We ran r2SCAN on Si3N4 in P63/m (β-Si3N4-type structure, in biaxial tension in (0001), equal strains in the plane, free along its normal) and found that its Si-N bond length (most elongated bond) under a biaxial strain of 0% is 1.734 Å, its Si-N bond length (most elongated bond) under a biaxial strain of 0.8% is 1.744 Å, its Si-N bond length (most elongated bond) under a biaxial strain of 2% is 1.760 Å, its Si-N bond length (most elongated bond) under a biaxial strain of 4% is 1.789 Å, its Si-N bond length (most elongated bond) under a biaxial strain of 6% is 1.823 Å and its Si-N bond length (most elongated bond) under a biaxial strain of 8% is 1.862 Å.